Computed values

CH3CH(CH3)OH adsorbed on Ir(111) precovered with 1.9 (MeCp) per nm², 1.61 nm² cell by r²SCAN+rVV10//rev-vdW-DF2 (remark: the same calculation in rev-vdW-DF2 missed its lab check on clean surfaces) → ΔE_ads (negative for stable adsorption) -0.75 eV
2,2,6,6-tetramethyl-3,5-heptanedione (enol) adsorbed on hydroxylated anatase TiO2(001), with 4.7 terminal OH per nm², coverage 0.39 per nm², intact by rev-vdW-DF2//r²SCAN+rVV10 (remark: not checked against measurements; the real surface's reconstruction is left out) → binding energy to the surface (negative if bound) -0.94 eV
adsorbed BH3 on the distorted bare c-TaN(100) surface, molecular adsorption, coverage 0.65 nm⁻² by r²SCAN+rVV10 (remark: this method missed its lab check; the thin slab distorts; counts from the monomer, though the vapour can be largely dimers; the surface is metastable, as it has a lower form) → binding energy to the surface (negative if bound) -2.82 eV
Al(N(CH3)2)2(iPr-amd) adsorbed on Al/Cu-terminated η2-CuAl(001) (axes b < c < a), iPr-amd: N,N'-diisopropylacetamidinate by rev-vdW-DF2 (remark: this method missed its lab check) → ΔE_ads (negative for stable adsorption) -2.58 eV, formation energy ΔE_f with respect to solid aluminum and gaseous CH4, NH3 and H2 6.19 eV
adsorbed GeCl4 on Si(111):H with every surface Si site bearing one H, molecular adsorption, coverage 0.87 nm⁻² by HSE06-D3//r²SCAN+rVV10 (remark: not checked against measurements) → binding energy to the surface (negative if bound) -0.43 eV
EtOH adsorbed on α-quartz SiO2(0001) with 9.7 F per nm², molecular adsorption, coverage 0.70 nm⁻² by RPBE-D3//r²SCAN+rVV10 (remark: not checked against measurements) → binding energy to the surface (negative if bound) -0.26 eV
Si2Cl6 on Si-terminated TaSi2(10-12) with 6.5 preadsorbed CH3 per nm², A = 1.53 nm² by rev-vdW-DF2 (remark: this method missed its lab check on clean surfaces; the surface itself rearranges) → ΔE_ads (negative for stable adsorption) -0.47 eV, change in adsorption energy relative to the clean surface (positive = weaker binding) 0.05 eV
SiH3Cl adsorbed on Si-terminated MnP-type RhSi(011) (axes b < a < c) precovered with 4.4 PF3 per nm², A = 1.58 nm² by optB88-vdW//rev-vdW-DF2 (remark: the same calculation in rev-vdW-DF2 missed its lab check on clean surfaces; an adsorbed state may be short-lived) → ΔE_ads (negative for stable adsorption) -0.42 eV
AsH3 on bare hex-La2O3(0001), molecular adsorption, coverage 0.83 nm⁻² by HSE06-D3//r²SCAN+rVV10 (remark: not checked against measurements) → binding energy to the surface (negative if bound) -0.51 eV
MoCl5 on a Ge(100)-(2×1) slab whose dimers each hold one OH and one H, with all OH on the same side of the row, molecular adsorption, coverage 0.78 nm⁻² by HSE06-D3//r²SCAN+rVV10 (remark: not checked against measurements; a bond of the surface opens) → binding energy to the surface (negative if bound) -2.14 eV
SiH3Cl on Si-terminated NiSi2(111) with 1.7 preadsorbed PF3 per nm², A = 1.15 nm² by rev-vdW-DF2 (remark: this method missed its lab check on clean surfaces) → ΔE_ads (negative for stable adsorption) -0.32 eV, change in adsorption energy relative to the clean surface (positive = weaker binding) -0.03 eV
MoH2Cp2 adsorbed on Mo(110) precovered with 6.8 O per nm², A = 1.75 nm² by optB88-vdW//rev-vdW-DF2 (remark: the same calculation in rev-vdW-DF2 missed its lab check on clean surfaces; an adsorbate's ring lies on the surface, and has nearly left its metal) → ΔE_ads (negative for stable adsorption) -3.74 eV
N2 adsorbed on Ru(0001) precovered with 2.0 CH2CHCHCH2 per nm², 1.02 nm² cell by rev-vdW-DF2 (remark: this method missed its lab check on clean surfaces) → ΔE_ads (negative for stable adsorption) -0.83 eV, change in adsorption energy relative to the clean surface (positive = weaker binding) -0.09 eV
CH3CH(CH3)OH adsorbed on Rh(111) precovered with 2.5 Me-amd per nm², 1.57 nm² cell, Me-amd: N,N'-dimethylacetamidinate by rev-vdW-DF2 (remark: this method missed its lab check on clean surfaces) → ΔE_ads (negative for stable adsorption) -0.83 eV
MgCp2 adsorbed on hydroxylated monoclinic HfO2(001), with 7.6 bridging OH per nm², molecular adsorption, coverage 0.95 nm⁻² by r²SCAN+rVV10 (remark: not checked against measurements; partly dissociated, with a bond stretched by over 18%) → binding energy to the surface (negative if bound) -1.25 eV
CO adsorbed on the Hf/N termination of HfN(100) by optB88-vdW//rev-vdW-DF2 (remark: the same calculation in rev-vdW-DF2 missed its lab check) → ΔE_ads (negative for stable adsorption) -1.21 eV, formation energy referenced to gas-phase CH4, H2O and H2 1.42 eV